Calculated properties

## Zr3RhCo2Ga3 [P-62m]
PET-OMat-S (machine-learned potential) results
cell volume per atom: 16.1 A^3/atom

## Ti2Mo3Si4 [P21/c]
PBEsol results
elastic Debye temperature θ_D: 521.9 K

## AlIn2Ga3PAs5 [R3]
r2SCAN results
formation energy from the elements: -0.43 eV per atom

## K3ScH2F4 [C2/m]
r2SCAN results
cell volume per atom: 17.7 A^3/atom

## FeRh2In [Fm-3m], (110) face, 6.5 Å thick
PBEsol results
surface energy: 1.75 J/m^2

## Zr2Ta2Rh [I4/mmm], (101) face, 6.5 Å thick
HSE06 results
calculated band gap: 0.00 eV

## MgCd3Zn2S6 [P31m], (10-10) face, 12.0 Å thick
vdW-DF-cx results
E_vac − E_CBM: 3.96 eV

## Au3InSb2 [I4/mmm], (100) face, 7.9 Å thick
PBEsol results
remark: doubtful
near-Fermi-level density of states (DOS, window half-width ≈ 0.2 eV): 0.550 states/eV per atom